HSE06 hybrid DFT predicts that Au on Si's site next to N on Si's site in diamond cubic Si (Fd-3m) (charge -1, spin 1/2, about Cs symmetry, nucleus: Si with 4 Si at 2.35 to 2.37 Å, 3.78 Å from the atom with the most spin, mean of 2 alike) (remark: the isotropic part lacks core polarization) has an isotropic ²⁹Si hyperfine parameter A_iso of -26.5 MHz and an A_dip(²⁹Si) (A∥ = A_iso + 2A_dip) of -3.87 MHz. PBEsol on HSE06 geometries predicts that a vacant C site in 4H-SiC (4H polytype, charge +1, spin 1/2, on the quasi-cubic site of C, about Cs symmetry, nucleus: Si with 4 C at 1.88 to 1.89 Å, 5.1 Å from the atom with the most spin) (remark: the isotropic part lacks core polarization) has an isotropic ²⁹Si hyperfine parameter A_iso of -13.6 MHz and an A_dip(²⁹Si) (A∥ = A_iso + 2A_dip) of -1.00 MHz.